Crystal, System, Method, Result
CH3CHCHC(CH3)O adsorbed on Al/Cu-terminated θ-CuAl2(101), -, rev-vdW-DF2, ΔZPE of adsorption 0.02 eV; sum of net atomic Bader charges over the adsorbate -1.35 e; Δφ on adsorption at 1.41 nm² per adsorbate -0.31 eV; highest harmonic wavenumber of the adsorbate 3045 cm⁻¹
HCN adsorbed on the Ir(100) surface, -, rev-vdW-DF2, ΔZPE of adsorption 0.06 eV; sum of net atomic Bader charges over the adsorbate -0.62 e; Δφ on adsorption at 1.19 nm² per adsorbate -0.20 eV; highest harmonic wavenumber of the adsorbate 2978 cm⁻¹
Hacac/Rh(100), Hacac: acetylacetone (enol), rev-vdW-DF2, ΔZPE of adsorption -0.03 eV; sum of net atomic Bader charges over the adsorbate -0.43 e; Δφ on adsorption at 1.16 nm² per adsorbate -0.72 eV; highest harmonic wavenumber of the adsorbate 3068 cm⁻¹
"MoO2Br2–MoSi2(110) adsorption system (tetragonal substrate, molybdenum/silicon surface termination)", -, rev-vdW-DF2, ΔZPE of adsorption 0.02 eV; sum of net atomic Bader charges over the adsorbate -1.90 e; Δφ on adsorption at 1.25 nm² per adsorbate 0.56 eV; highest harmonic wavenumber of the adsorbate 681 cm⁻¹